DFT results

Calculations on the reaction Si-O + CH3OH → Si-OCH3 + H-O of one molecule with one Si-O bond in organosilicate glass (SiCOH) with CH2 as a quarter of its bridges (modelled as Si32C16O48H32) (at one 1.62 Å bond picked as typical, with the attacked Si bonded to 3 O and 1 C, and the leaving O to 2 Si at an angle of 143° to the bond) with transition-state theory on r2SCAN+rVV10 (remark: not checked against measurements; the glass is a bond-switching model; rough, as the saddle's unstable mode wasn't resolved; a higher saddle may lie on the way; no tunnelling or back reaction) yield a base-10 logarithm of the ZPE-inclusive rate prefactor in s⁻¹ at 25 °C of 10.4, a log₁₀ of the elementary-step rate constant in s⁻¹ once the molecule has reached the bond, at 400 °C of -6.7, a log₁₀ of the pseudo-first-order rate constant per bond in s⁻¹, in equilibrium with gas at 1 bar and 400 °C of -9.6, a base-10 logarithm of the ZPE-inclusive rate prefactor in s⁻¹ at 400 °C of 10.3, a log₁₀ of the elementary-step rate constant in s⁻¹ once the molecule has reached the bond, at 900 °C of 0.5 and a log₁₀ of the pseudo-first-order rate constant per bond in s⁻¹, in equilibrium with gas at 1 bar and 900 °C of -3.8. Calculations on the reaction S-S + HBr → S-Br + H-S of one molecule with one S-S bond in non-crystalline GeS2 (one bond, 2.05 Å, low-TS site, attacked S: 1 S, 1 Ge, leaving S: 1 S, 1 Ge, at 101° to the bond) with transition-state theory on r2SCAN+rVV10 (remark: not checked against measurements; a learned potential made the glass; other bonds change too; the highest of 2 saddles; no tunnelling or back reaction) yield a base-10 logarithm of the ZPE-inclusive rate prefactor in s⁻¹ at 25 °C of 13.2, a log₁₀ of the elementary-step rate constant in s⁻¹ once the molecule has reached the bond, at 400 °C of 5.2, a log₁₀ of the pseudo-first-order rate constant per bond in s⁻¹, in equilibrium with gas at 1 bar and 400 °C of 1.4, a base-10 logarithm of the ZPE-inclusive rate prefactor in s⁻¹ at 400 °C of 13.1, a log₁₀ of the elementary-step rate constant in s⁻¹ once the molecule has reached the bond, at 900 °C of 8.5 and a log₁₀ of the pseudo-first-order rate constant per bond in s⁻¹, in equilibrium with gas at 1 bar and 900 °C of 3.5. With transition-state theory on r2SCAN+rVV10, we obtain for the reaction Si-H + CH3OH → Si-OCH3 + H2 of one molecule with one Si-H bond in hydrogenated amorphous silicon carbide (SiC:H) with 42% H (modelled as Si40C44H60) (at one 1.49 Å bond picked as typical, with the attacked Si bonded to 1 H and 3 C, and the leaving H to 1 Si) (remark: not checked against measurements; the glass is a bond-switching model; no tunnelling or back reaction) a base-10 logarithm of the ZPE-inclusive rate prefactor in s⁻¹ at 25 °C of 14.5, a log₁₀ of the elementary-step rate constant in s⁻¹ once the molecule has reached the bond, at 400 °C of -0.9, a log₁₀ of the pseudo-first-order rate constant per bond in s⁻¹, in equilibrium with gas at 1 bar and 400 °C of -14.7, a base-10 logarithm of the ZPE-inclusive rate prefactor in s⁻¹ at 400 °C of 13.3, a log₁₀ of the elementary-step rate constant in s⁻¹ once the molecule has reached the bond, at 900 °C of 4.8 and a log₁₀ of the pseudo-first-order rate constant per bond in s⁻¹, in equilibrium with gas at 1 bar and 900 °C of -6.7. Calculations on the reaction Se-Se + CH3OH → Se-OCH3 + H-Se of one molecule with one Se-Se bond in non-crystalline GeSe2 (typical single bond, r = 2.34 Å, attacked Se (1 Se, 1 Ge), leaving Se (1 Se, 1 Ge, 98° to the bond)) with transition-state theory on r2SCAN+rVV10 (remark: not checked against measurements; a learned potential made the glass; other bonds change too; no tunnelling or back reaction) yield a base-10 logarithm of the ZPE-inclusive rate prefactor in s⁻¹ at 25 °C of 14.2, a log₁₀ of the elementary-step rate constant in s⁻¹ once the molecule has reached the bond, at 400 °C of -4.6, a base-10 logarithm of the ZPE-inclusive rate prefactor in s⁻¹ at 400 °C of 12.7, a log₁₀ of the elementary-step rate constant in s⁻¹ once the molecule has reached the bond, at 900 °C of 2.3 and a base-10 logarithm of the ZPE-inclusive rate prefactor in s⁻¹ at 900 °C of 12.2.